{"compound": "gas-phase dissociative electron attachment e⁻ + InMe2(NC4H8) → InMe(NC4H8)⁻ + CH3", "system": "ligand: pyrrolidino", "method": "ωB97M-V//ωB97X-D3(BJ)", "remark": "not checked against measurements", "thermochemical threshold energy at 0 K [eV]": 1.13}
{"compound": "OH-terminated amorphous Ta2O5 (4.7 OH nm⁻²)", "system": "reaction O-H* + Hf(NMe2)4 → O-Hf(NMe2)3* + HNMe2 (Hf(NMe2)4 = tetrakis(dimethylamido)hafnium) at a full inhibitor layer of trimethoxy(propyl)silane (bound by Si(nPr)(OMe)3 + H* → SiC5H13O2* + CH4O; 1.6 per nm²), less one molecule per cell,, 1.27 nm² supercell, gas pressure 10 Pa", "method": "transition-state theory on optB88-vdW//r2SCAN+rVV10", "remark": "not checked against measurements; a higher saddle may lie on the way; an unconfirmed saddle; one patch of a glass that a learned potential made; the slab has a lower form; with estimated vibrations", "log10 of the net rate per site in s⁻¹, ignoring competing reactions (150 °C)": 4.1, "log10 of the net rate per site in s⁻¹, ignoring competing reactions (250 °C)": 4.1, "log10 of the net rate per site in s⁻¹, ignoring competing reactions (350 °C)": 3.2}
{"compound": "amorphous Ga2O3", "system": "Ga atom (bonded to 4 O; 3.77 Å from the defect) at interstitial H (charge -1; as H on metal; nearest metals Ga at 1.6 Å, Ga at 2.5 Å, Ga at 2.6 Å, Ga at 2.8 Å and Ga at 3.7 Å)", "method": "HSE06 on r2SCAN geometries", "remark": "such values missed their lab check; a learned potential made the glass; usually not the lowest form at this charge; includes a lasting rearrangement of the glass", "quadrupole coupling C_Q of ⁷¹Ga [MHz]": -13.3}
{"compound": "Si-terminated fluorite-type CoSi2(100) with one O adatom per surface cell", "system": "surface cell area 113 Å²", "method": "r2SCAN meta-GGA", "remark": "the bare face reconstructs in this cell", "mean Si-O bond length between added atoms and the substrate [Å]": 1.68}
{"compound": "gas-phase dissociative ionization e⁻ + GaMe3(OMe2) → GaMe3⁺ + Me2O + 2 e⁻", "method": "ωB97M-V//ωB97X-D3(BJ)", "remark": "not checked against measurements", "thermochemical threshold energy at 0 K [eV]": 9.11}
{"compound": "cleavage of the Ge–H bond in the Ge(SiH3)2F–H cluster model of SiGe by OH⁻ in aqueous solution", "system": "3 additional explicit water molecules, 1 M etchant, associative mechanism", "method": "r2SCAN-D4/SMD//B3LYP-D4", "remark": "this method missed its lab check; ωB97M-V's barriers for Ge and SiGe are far above those from measured etch rates", "Gibbs energy barrier at 25 °C (largest rise from the reactants or any minimum reached first) [kJ/mol]": 80.9, "log10 of the Eyring rate per bond in s⁻¹ (25 °C, 1 mol/L of etchant)": -1.4}
{"compound": "gas-phase bond fission of HfHF3 yielding HfHF2 + F", "method": "PBE0-D3(BJ)//ωB97X-D3(BJ)", "remark": "not checked against measurements", "bond dissociation energy at 0 K [eV]": 6.97}
{"compound": "monolayer MoS2 on a polar monolayer of α-In2Se3-type Al2Se3", "system": "2×2 on √3×√3 cells, rotated by 30°, the polar layer strained to fit, the polar layer's dipole away from MoS2, which lies on its sixfold side", "method": "optB86b-vdW", "remark": "not checked against measurements", "valence band maximum relative to the vacuum above [eV]": -6.119, "conduction band minimum relative to the vacuum above [eV]": -4.964}
{"compound": "the gas-phase reaction BH2I → BH + HI", "method": "transition-state theory on ωB97M(2)//PBE0-D3(BJ)", "remark": "not checked against measurements; the saddle lies below the separated products", "log10 of the high-pressure rate constant in s⁻¹ (200 °C)": -31.0, "log10 of the high-pressure rate constant in s⁻¹ (300 °C)": -23.0, "log10 of the high-pressure rate constant in s⁻¹ (400 °C)": -17.3}
{"compound": "Rb + Sn system (two neutral atoms in free space)", "system": "lowest state found, E(AB) − E(A) − E(B)", "method": "scalar-relativistic ωB97M-V", "remark": "not checked against measurements", "interaction energy (0.7 Å apart) [eV]": 939.1, "interaction energy (0.8 Å apart) [eV]": 571.0, "interaction energy (0.9 Å apart) [eV]": 353.5, "interaction energy (1 Å apart) [eV]": 227.2, "interaction energy (1.1 Å apart) [eV]": 151.3, "interaction energy (1.2 Å apart) [eV]": 103.3}
{"compound": "monoclinic hafnium oxide", "system": "Ti_Hf, net magnetization 1 μB (q = +1), 0 μB (q = 0)", "method": "HISS", "remark": "from an extrapolated curve; such values missed their lab check", "relaxation energy (charge +1, from the geometry of charge 0) [eV]": 1.42, "Huang Rhys factor (charge +1, from the geometry of charge 0)": 38}
{"compound": "Ne + Sn system (two neutral atoms in free space)", "system": "minimum-energy electronic state among those found", "method": "scalar-relativistic r2SCAN", "highest occupied orbital energy (1.1 Å apart) [eV]": -4.26, "highest occupied orbital energy (1.2 Å apart) [eV]": -4.09, "highest occupied orbital energy (1.3 Å apart) [eV]": -4.02, "highest occupied orbital energy (1.4 Å apart) [eV]": -3.99, "highest occupied orbital energy (1.5 Å apart) [eV]": -4.00, "highest occupied orbital energy (1.6 Å apart) [eV]": -4.01}
{"compound": "OH-terminated α-cristobalite SiO2(101) bearing 4.9 single Si–OH groups per square nanometer", "system": "Hf atom (in C16H41HfN4; bonded to 4 N, and to O of the surface) of reacted Hf(NEt2)4 (turned into C16H41HfN4 (with H from the slab, on O)), coverage 0.61 × 10¹⁴ cm⁻²", "method": "PBEsol ΔSCF on r2SCAN+rVV10 geometries", "remark": "its lab check passed, but had no case like this; its calibration, in a metal, may not carry over; other products may be lower; less sure for a transition metal in a compound", "core-level Hf 4f7/2 binding energy (from the vacuum level of the adsorbate-free surface, calibrated to one measured line) [eV]": 20.14}
{"compound": "reaction CoCl2(OH)(g) + e⁻ → CoCl(OH)⁻(g) + Cl(g)", "method": "ωB97M-V//ωB97X-D3(BJ)", "remark": "not checked against measurements", "thermochemical threshold energy at 0 K [eV]": -0.03}
{"compound": "Gd-doped, O-deficient tetragonal Hf0.5Zr0.5O2 (P42/nmc) with Gd on 6.25% of cation sites and compensating vacancies on 1.56% of O sites", "system": "no applied stress, one SQS realization with cell contents Hf15Zr15Gd2O63", "method": "r2SCAN+rVV10", "remark": "not checked against measurements", "shortest edge of the pseudocubic cell [Å]": 5.093, "middle edge of the pseudocubic cell [Å]": 5.102, "longest edge of the pseudocubic cell [Å]": 5.174}
{"compound": "polar orthorhombic (Pca21) Hf0.5Zr0.5O2 with Ca on 3.12% of the cation sites and compensating vacancies on 1.56% of the O sites", "system": "Zr16Hf15CaO63 SQS (one configuration), (111) film strained biaxially by +1%, collective polarization reversal, anions crossing the cation planes, Pbcm-mediated", "method": "DFT (PBEsol)", "remark": "not checked against measurements", "switching barrier [meV per formula unit]": 154.3, "energy of the reversed state relative to the start, with the dopants left in place [meV per formula unit]": 0.0, "spontaneous polarization (half the charge switched along c) [μC/cm²]": 67.0}
{"compound": "gaseous IrOF3", "system": "name: trifluorooxoiridium", "method": "ωB97M-V//ωB97X-D3(BJ)", "remark": "not checked against measurements; a ground state's spin is unsure; spin-contaminated", "anion vertical detachment energy [eV]": 4.72}
{"compound": "amorphous indium gallium zinc oxide with an atomic ratio of In:Ga:Zn = 2:1:2", "system": "O atom (bonded to 2 In and 2 Zn; 3.59 Å from the defect) at an O vacancy holding two H (charge +2; as one H on metal and a hydroxyl; the missing O was bonded to 3 In and 1 Ga; nearest metals Ga at 1.8 Å, In at 2.3 Å, In at 2.5 Å, In at 2.5 Å and Ga at 3.6 Å)", "method": "r2SCAN meta-GGA", "remark": "such values missed their lab check; a learned potential made the glass; the sign means little, as η is near 1", "quadrupole coupling C_Q of ¹⁷O [MHz]": 2.02, "field-gradient asymmetry η": 0.94}
{"compound": "N2 on Ru(0001) in the presence of preadsorbed EtCp (1.9 ligands/nm²)", "system": "slab cell with a surface area of 1.59 nm²", "method": "optB88-vdW//rev-vdW-DF2", "remark": "the same calculation in rev-vdW-DF2 missed its lab check on clean surfaces", "adsorption energy (negative if bound) [eV]": -0.86}
{"compound": "gas-phase reaction Al(CH3CH(CH3)O)(CH3)2 → AlH(CH3)2 + CH3C(CH3)O", "method": "transition-state theory on CCSD(T)//PBE0-D3(BJ) with Lindemann falloff", "remark": "the same calculation in ωB97M-V missed its lab check on main-group rates; the saddle lies below the separated products", "log10 of the rate constant in s⁻¹ (300 °C, in 100 Pa of N2)": -0.3}
{"compound": "reaction cyclo[C(CH3)CH2CH2CHCH]* → MeCpH* + H* on Rh(111)", "system": "MeCpH: 1-methylcyclopentadiene", "method": "harmonic transition-state theory on r2SCAN+rVV10//rev-vdW-DF2", "remark": "the same calculation in rev-vdW-DF2 missed its lab check on barriers; the saddle is mainly another motion than the bond's breaking; the slab's lower magnetic state isn't used", "log10 of the forward rate constant in s⁻¹ (200 °C)": 8.5, "log10 of the forward rate constant in s⁻¹ (300 °C)": 9.2, "log10 of the forward rate constant in s⁻¹ (400 °C)": 9.7, "log10 of the backward rate constant in s⁻¹ (300 °C, per site at unit coverages)": 4.3}
{"compound": "InCl3···SiH2Cl2 precursor complex on the gas-phase silylation pathway to In(SiHCl2)Cl2 + HCl", "system": "total electron spin 0", "method": "r2SCAN-D4//ωB97X-D3(BJ)", "remark": "not checked against measurements", "enthalpy at 298 K relative to the separated reactants [kJ/mol]": -35.6}
{"compound": "Na + Ti system (two neutral atoms in free space)", "system": "CM-frame energies, classical scattering off the repulsive wall of the lowest electronic state found", "method": "scalar-relativistic MP2", "remark": "not checked against measurements; less sure, as one determinant describes the pair poorly", "momentum-transfer cross section (at 100 eV) [Å²]": 2.89, "momentum-transfer cross section (at 300 eV) [Å²]": 1.49, "momentum-transfer cross section (at 1000 eV) [Å²]": 0.689, "momentum-transfer cross section (at 3000 eV) [Å²]": 0.299}
{"compound": "Ca/Ti co-doped zinc-blende GaN (16.7% Ca and 16.7% Ti, as fractions of cation sites)", "system": "no applied stress, one SQS realization with cell contents Ga32Ca8Ti8N48", "method": "r2SCAN+rVV10", "volume per cation site [Å³]": 24.75}